Q: What does r²SCAN give for Zn$_4$CuMg$_5$ (P4/mmm)?
A: The 450 nm reflectance is 82 %, the 550 nm reflectance is 83 %, the 633 nm reflectance is 90 % and the 650 nm reflectance is 90 %.

Q: What does r²SCAN give for SrMg5Au3 (Cmcm)?
A: The 450 nm reflectance is 67 %, the 550 nm reflectance is 73 %, the 633 nm reflectance is 75 % and the 650 nm reflectance is 75 %.